Computed values

The reaction OH* + aniline → NHPh* + H2O on amorphous MoO3 with 4.1 OH per nm² (a model of molybdenum's native oxide) (1.46 nm² cell, gas at 10 Pa) was studied in transition-state theory on optB88-vdW//r2SCAN+rVV10 (remark: r2SCAN+rVV10 missed its lab check on sticking probabilities; an electron probably moves on adsorption; an upper limit; one patch of a glass that a learned potential made; the adsorbed molecule is an ion; with estimated vibrations), where its Arrhenius activation energy of the reaction from the adsorbed state (250 °C) equals 1.33 eV and its log10 of the rate constant of the reaction from the adsorbed state in s⁻¹ (250 °C) equals -0.9.
The reaction Bi (adatom) + As (top layer) → Bi (top layer) + As (adatom) (an adatom's exchange into the top layer) on clean InAs (110) (1.57 nm² surface cell) was studied in r2SCAN+rVV10 (remark: not checked against measurements), where its reaction energy equals 0.60 eV and its reaction energy (to the product, at the best site found) equals 0.54 eV.
the gas-phase dissociative electron attachment e⁻ + Ti(SiH3)(OMe)3 → Ti(SiH3)(OMe)2⁻ + OCH3 was studied in B2GP-PLYP-D3(BJ)//ωB97X-D3(BJ) (remark: not checked against measurements), where its thermochemical threshold energy at 0 K equals 3.82 eV.
Within PBE0-D3(BJ)//ωB97X-D3(BJ), gaseous InF3 (name: indium trifluoride) (remark: not checked against measurements) is found to have a vertical ionization energy of 13.53 eV, an adiabatic ionization energy of 12.76 eV, a vertical electron affinity of 1.50 eV, an adiabatic electron affinity of 2.50 eV and an anion vertical detachment energy of 3.57 eV.
Within LAK on r2SCAN geometries, a Zn atom (bonded to 4 O; 3.39 Å from the defect) at interstitial H (charge +1; as a hydroxyl; nearest metals Ga at 2.4 Å, Zn at 2.6 Å, Ga at 2.6 Å, Ga at 3.1 Å and Zn at 3.1 Å) in amorphous InGaZnO4 (remark: such values missed their lab check; a learned potential made the glass; the sign means little, as η is near 1) is found to have a quadrupole coupling C_Q of ⁶⁷Zn of 35.5 MHz.
Ti(CH₃CH(CH₂)CH₃)(CH₃)Cl₂ adsorbed on Al₃Ti(110) terminated by a layer of Al atoms was studied in optB88-vdW//rev-vdW-DF2 (remark: the same calculation in rev-vdW-DF2 missed its lab check), where its formation energy (against Ti(s), CH4(g), HCl(g) and H2(g)) equals -1.56 eV.
Within HSE06 + Boltzmann transport with a constant mean free path, La₃Ru₈B₆ (Fmmm, orthorhombic) (r2SCAN-relaxed structure, a < b < c) (remark: the same calculation in r2SCAN missed its lab check) is found to have an apparent carrier density from the size of the mean Hall coefficient at 295 K of 12.3 ×10²² cm⁻³ and a Hall mobility at 295 K per nm of mean free path of 0.273 cm²/(V s).
Within LDA on r2SCAN+rVV10 geometries, a free-standing (011) film of 8 cation layers cut from polar orthorhombic (Pca21) Hf0.5Zr0.5O2 (polar axis c, Hf and Zr in alternate planes, with 3 H2O taken up on each face and 1 × (H⁺ taken off on the positive face and H⁺ added on the negative face) per 37 Å² cell) (remark: not checked against measurements; sensitive to the arrangement of H) is found to have a vacuum level at the polarization's positive face minus that at its negative face of 0.73 eV.
Within ωB97M-V//PBE0-D3(BJ), the gas-phase reaction Hf(OMe)4(OH2) → Hf(OMe)4 + H2O (remark: not checked against measurements) is found to have a bond dissociation enthalpy at 298 K of 45.0 kJ/mol, a Gibbs energy of reaction at 298 K and 1 bar of 5 kJ/mol, a Gibbs energy of reaction at 500 K and 1 bar of -21 kJ/mol and a Gibbs energy of reaction at 700 K and 1 bar of -45 kJ/mol.
Within r2SCAN+rVV10, wurtzite AlN co-doped with Mg (8.33% of cation sites) and Hf (8.33% of cation sites) ((0001) growth plane, -1% biaxial strain, one quasi-random Al₄₀Mg₄Hf₄N₄₈ simulation cell, free of domain walls) (remark: not checked against measurements) is found to have an elastic constant C11 of 373 GPa, an elastic constant C12 of 154 GPa, an elastic constant C13 of 118 GPa, an elastic constant C33 of 332 GPa and an elastic constant C44 of 105 GPa.
Within r2SCAN+rVV10, the band of the antisymmetric N-H stretch of weakly hydrogen-bonded NH2 bonded to Al (one mode per cell) at the reacting site after the step N-H* + Hf(NMe2)4 → N-Hf(NMe2)3* + HNMe2 on AlN(10-10), with one NH2 on each top Al and one H on each top N (0.9 nm² cell) (remark: the product may have lower forms) is found to have a mean length of the stretching bonds of 1.013 Å and a hydrogen-bond length from H to N of 2.47 Å.
gaseous B(SMe)3 (name: tris(methanethiolato)borane) was studied in r2SCAN-D4//ωB97X-D3(BJ) (remark: not checked against measurements), where its vertical ionization energy equals 8.40 eV and its adiabatic ionization energy equals 8.29 eV.